DFT results

Compound & Space group & System & Method & Remark & Result \\
\hline
baddeleyite (zirconium oxide) & - & interstitial F complexed with Ge on the Zr site, lowest-energy configuration for each charge state & r2SCAN meta-GGA & not checked against measurements & relaxation volume (charge -1, Fermi level at the valence band top) -2.2 Å³; relaxation volume (charge -1, Fermi level at the conduction band bottom) -2.3 Å³; slope of the formation energy with tensile biaxial strain in the (001) plane (charge -1, Fermi level at the valence band top) 161 meV/%; slope of the formation energy with tensile strain under uniaxial stress along [100] (charge -1, Fermi level at the valence band top) 84 meV/% \\
L12 Al3Sc & Pm-3m & Mg on Sc's site & r2SCAN meta-GGA & not checked against measurements & relaxation volume 1.2 Å³; slope of the formation energy with tensile biaxial strain in the (001) plane -11 meV/%; slope of the formation energy with tensile strain under uniaxial stress along [100] -5 meV/% \\